Simulation summary

| Compound | Symmetry | System | Theory | Remark | Substitution energy [eV] |
|---|---|---|---|---|---|
| chalcopyrite copper gallium telluride | I$\bar{4}$2d | As replacing Ga (As$_{\mathrm{Ga}}$), substituted fraction x = 1/8 | r2SCAN | - | 1.95 |
| rutile GeO2 | P42/mnm | Cu substituting for Ge, 1 in 8 | HSE06 | doubtful: it includes the strain energy of another functional's geometry | 6.70 |
| tetragonal Ag2 Al1 Ga1 Te4 | I$\bar{4}$ | Ge replacing Al (Ge$_{\mathrm{Al}}$), substituted fraction x = 1/4 | r2SCAN | - | 1.92 |
| tetragonal Co1 Cs1 K2 O2 | I4/mmm | Rb replacing Cs (Rb$_{\mathrm{Cs}}$), substituted fraction x = 1/5 | r2SCAN+rVV10 | - | 0.15 |